Au₃In₂Bi₂ [C2/m] was studied in HSE12s, where its density of states within about 0.2 eV of the Fermi level equals 0.356 states/eV per atom.
Within GGA-PBEsol, the (10-10) surface of RuB [P63/mmc] (4.9 Å film) is found to have a work function of 5.30 eV.
VCoSi [R-3m] was studied in GGA-PBEsol, where its calculated gap between filled and empty levels equals 0.160 eV.
HfMoSb [I4/mmm] was studied in HSE06, where its formation energy equals -0.42 eV/atom.
Sn substituting for V in Mg3V2O8 [Cmce] (1 in 4) was studied in BEEF-vdW, where its net spin moment of the cell equals 1 μB and its largest spin moment on one atom equals 0.297 μB.
Mg₅Rh₄In [P4/mmm] was studied in GGA-PBEsol, where its density of states within about 0.2 eV of the Fermi level equals 0.520 states/eV per atom, its shear modulus (Hill average) equals 50.89 GPa, its Young's modulus (Hill average) equals 128.7 GPa, its elastic constant C11 equals 162.4 GPa, its elastic constant C12 equals 70.34 GPa and its elastic constant C13 equals 67.39 GPa.
Within MACE-MPA-0 (machine-learned potential), the point defect Va(Se) (q = 0) (site 2 of 3) in La₈P₃Se₅ [R-3m] (32-atom supercell, elemental reference states) is found to have a formation energy of 4.67 eV.
BaMgO₂ [Pnma] was studied in SevenNet-0 (machine-learned potential), where its shear modulus (Hill average) equals 41.63 GPa, its Young's modulus (Hill average) equals 105.9 GPa, its Poisson's ratio (Hill average) equals 0.271, its longitudinal speed of sound in a polycrystal equals 5.197 km/s, its transverse speed of sound in a polycrystal equals 2.911 km/s and its elastic Debye temperature equals 380.0 K.
A neutral P vacancy (site 1 of 2) in Na2CaP2O7 [P-1] (48-atom cell) was studied in HISS, where its calculated gap between filled and empty levels equals 3.425 eV, its net spin moment of the cell equals 5 μB and its largest spin moment on one atom equals 1.496 μB.
The (001) surface of Pd2Ni [I4/mmm] (21.8 Å film) was studied in r²SCAN, where its calculated band gap equals 0.00 eV.
Within HSE06, hexagonal C40 TiSi₂ is found to have a formation energy of -0.56 eV/atom. Experiment gives TiSi2 (Fddd) a formation enthalpy of -0.62 eV/atom (298 K).
Within r2SCAN+D3(BJ), a two-dimensional structure of WVS₄ [Pmma] (1 layer thick) is found to have a work function of 5.97 eV.